Simulation summary

Cs2Rb2K4PdPt3Te8 in P1 by r2SCAN (remark: doubtful) -> mh* (harmonic average over directions) 1.093 m₀
Sr6Si2SO in C2/m by MS1 -> mh* (harmonic average over directions) 0.321 m₀
LiBaSr3Bi3O12 in R-3m by r2SCAN -> mh* (harmonic average over directions) 1.321 m₀
BaYCuSe3 in P2_1/m by PBEsol (remark: doubtful) -> mh* (harmonic average over directions) 0.735 m₀
Tl2LiAgIBrCl2 in Pmm2 by r2SCAN (remark: doubtful) -> mh* (harmonic average over directions) 0.506 m₀
LiLuS2 in I4_1/amd by PBEsol -> mh* (harmonic average over directions) 0.504 m₀, VRH shear modulus G 43.93 GPa, VRH-averaged elastic modulus E 106.8 GPa, elastic constant C11 176.7 GPa, elastic constant C12 30.77 GPa
Ta2Cr2O11 in R-3m, atomically thin sheet, 1 layer by rVV10 (remark: doubtful) -> mh* (harmonic average over directions) 1.546 m₀
SbSeCl in P2_1/m, atomically thin sheet, 3 layers by rVV10 -> mh* (harmonic average over directions) 1.476 m₀